DFT results

optB88-vdW//rev-vdW-DF2 run on the reaction Mo(PhEt)2* → Mo(cyclo[C(CHCH3)CHCHCHCHCH])(PhEt)* + H* on Mo(321) precovered with 7.8 O per nm², 1.67 nm² cell, PhEt: ethylbenzene (remark: the same calculation in rev-vdW-DF2 missed its lab check on clean surfaces' barriers) finished: E_a,app (from the gas-phase reactant) = -1.82 eV
rev-vdW-DF2 run on H2O* → OH* + H* on Ru(10-15) precovered with 2.2 tmm nm⁻², 1.35 nm² cell, tmm: trimethylenemethane (remark: this method missed its lab check on clean surfaces' barriers; the layer has a lower arrangement that the search missed; counts from the reactant's rearranged layer; the search may have missed a lower arrangement of the layer; any barrier to entering the layer is left out) finished: E_a,app (from the gas-phase reactant) = 0.05 eV
RPBE//rev-vdW-DF2 run on splitting of adsorbed O2 into 2 adsorbed oxygen atoms on the rhodium (111) surface carrying 9.9 CO species per square nanometer, 1.01 nm² of surface per periodic cell (remark: any barrier to entering the layer is left out) finished: E_a,app (from the gas-phase reactant) = 0.32 eV
rev-vdW-DF2 run on surface reaction (CH3)3CNH2* → CH3C(CH2)(CH3)NH2* + H* over Ir(111) in the presence of 3.1 adsorbed acac groups per nm², 1.61 nm² cell, acac: acetylacetonate (remark: this method missed its lab check on clean surfaces' barriers; the layer has a lower arrangement that the search missed; the layer rearranges into a higher form than its reference, and a lower one may exist; the search may have missed a lower arrangement of the layer; any barrier to entering the layer is left out) finished: E_a,app (from the gas-phase reactant) = 0.22 eV